We ran optB88-vdW//r²SCAN+rVV10 on the reaction MoCl5 → MoCl4* + Cl* at a full inhibitor layer of methanethiol (bound by MeSH → CH3S* + ½ H2; 7.8 per nm²), less one molecule per cell, on clean Mo(110) surface (1.54 nm² cell) (remark: not checked against measurements; the inhibitors move aside, over an unknown barrier) and found that its adsorbed-product state energy with respect to the isolated reactants is -1.31 eV.
When the reaction MoO2Cl2 → MoO2Cl* + Cl* at a full inhibitor layer of acetylacetone (enol) (bound by Hacac → C5H7O2* + ½ H2; 2.5 per nm²) on bare Ru(0001) (1.57 nm² cell) is calculated with r²SCAN+rVV10 (remark: not checked against measurements; other bonds change too), the adsorbed-product state energy with respect to the isolated reactants is -0.83 eV.